First-principles data

r2SCAN+rVV10 predicts that Lu₂WMoN₆ (lutetium tungsten molybdenum nitride) in No. 7 has a lowest Γ-point optical vibrational wavenumber of 70 cm⁻¹ and a wavenumber of the highest vibrational mode at the Brillouin zone center with TO–LO splitting of 948 cm⁻¹.